First-principles data

r2SCAN meta-GGA predicts that SrLaCo [#63] has a volume per atom of 33.7 Å³/atom.
r2SCAN meta-GGA predicts that Ta4WRu3 [P4/mmm] has a density of 15.73 g/cm^3, a mean nearest-neighbour (NN) spacing of 2.734 Å, a lattice parameter a of 3.188 Å, a lattice parameter c of 12.58 Å and a mean interatomic distance between tantalum and its 8 nearest neighbouring atoms of 2.749 Å.
OFR2 gives Ti4Mn3Rh [#123] a volume per atom of 13.2 Å³/atom.
SevenNet-0 (machine-learned potential) predicts that NbMoIr2Co4 [#5] ((2+2) SL) has a volume per atom of 13.1 Å³/atom.